PBEsol predicts that Rh(111) slab has an E_d − E_F (outermost-layer Rh atoms) of -1.87 eV.